Calculated properties

amorphous InGaZnO4, O atom (neighbours Zn at 1.85 Å (which has 4 O), Zn at 1.98 Å (4 O), Zn at 2.00 Å (4 O), In at 2.26 Å (6 O); 2.45 Å from the defect) at interstitial H (charge 0; as H on metal; nearest metals Zn at 1.8 Å, Zn at 2.4 Å, Ga at 2.4 Å, In at 2.5 Å and In at 2.9 Å) by LAK on r2SCAN geometries (remark: a learned potential made the glass; this form is never the stable one in HSE06) → s-channel spin population in the atom's projector augmented-wave sphere 0.003 electrons, p spin population ρ_p inside the atom's PAW sphere 0.088 electrons
amorphous Ga2O3, Ga atom (neighbours O at 1.91, 1.92, 1.99 and 2.16 Å; nearest metal Ga at 2.98 Å; 2.01 Å from the defect) with the most spin in its sphere at an O vacancy holding one H (charge 0; as H on metal; the missing O was bonded to 3 Ga; nearest metals Ga at 1.9 Å, Ga at 2.0 Å, Ga at 2.4 Å, Ga at 3.4 Å and Ga at 3.6 Å) by r2SCAN meta-GGA (remark: a learned potential made the glass; it may ionize in a larger cell; this form is never the stable one in HSE06) → s-channel spin population in the atom's projector augmented-wave sphere 0.207 electrons, p spin population ρ_p inside the atom's PAW sphere 0.078 electrons, d component of the site-projected spin magnetisation (PAW sphere) 0.002 electrons